{"formula": "wurtzite AlN", "sg": "P63mc", "case": "B on Al's site next to Hf on Al's site, charge 0, spin 1/2, about C1 symmetry, nucleus: Al with 4 N at 1.88 to 1.95 Å, 2.87 Å from the atom with the most spin", "xc": "PBEsol on HSE06 geometries", "remark": "the sign means little, as η is near 1", "quadrupole coupling eQVzz/h of ²⁷Al [MHz]": 3.93}
{"formula": "alpha-Al2O3", "sg": "R-3c", "case": "Mn on Al's site, charge +1, spin 3/2, about C3 symmetry, nucleus: Al with 6 O at 1.85 to 1.97 Å, 3.49 Å from the atom with the most spin, mean of 3 alike", "xc": "r2SCAN on HSE06 geometries", "remark": "the sign means little, as η is near 1", "quadrupole coupling eQVzz/h of ²⁷Al [MHz]": 2.24}
{"formula": "β-Ga2O3", "case": "Al–Li complex (Al(Ga)–Li(Ga)), charge -1, spin 1/2, on the Ga site with 4 O at a mean 1.84 Å and the Ga site with 6 O at a mean 2.00 Å, about C1 symmetry, nucleus: Al with 6 O at 1.78 to 2.05 Å, part of the defect, 4.31 Å from the atom with the most spin", "xc": "r2SCAN on HSE06 geometries", "quadrupole coupling eQVzz/h of ²⁷Al [MHz]": -7.43, "net spin on the atom (in its Voronoi cell) [electrons]": 0.000}
{"formula": "ordered Hf0.5Zr0.5O2", "sg": "Pc", "case": "Al–N complex (Al(Zr)–N(O)), polar orthorhombic phase, Hf and Zr in alternate (001) planes, charge +3, spin 1/2, on the O site with 1 Hf and 2 Zr at a mean 2.11 Å, about C1 symmetry, nucleus: Al with 4 O at 1.79 to 1.90 Å, 1 N at 1.94 Å, 1 Hf at 2.92 Å and 1 Zr at 2.92 Å, part of the defect, 1.94 Å from the atom with the most spin", "xc": "DD-PBE0 on HSE06 geometries", "quadrupole coupling eQVzz/h of ²⁷Al [MHz]": 12.9, "net spin on the atom (in its Voronoi cell) [electrons]": 0.017}